First-principles data

r²SCAN predicts that CaCo4Sn4Ge2 (calcium cobalt tin germanide) (No. 121) has a calcium 3d density of states at the Fermi energy per eV per calcium atom of 0.14, a cobalt 3d density of states at the Fermi energy per eV per cobalt atom of 0.77, a tin 5s density of states at the Fermi energy per eV per tin atom of 0.026, a tin 5p density of states at the Fermi energy per eV per tin atom of 0.18, a germanium 4s density of states at the Fermi energy per eV per germanium atom of 0.031 and a germanium 4p density of states at the Fermi energy per eV per germanium atom of 0.22.
r²SCAN gives the Cr-Pd-Cu compound CrPd9Cu2 (No. 123) a chromium 3d density of states at the Fermi energy per eV per chromium atom of 1.37, a palladium 4d density of states at the Fermi energy per eV per palladium atom of 1.32 and a copper 3d density of states at the Fermi energy per eV per copper atom of 0.20.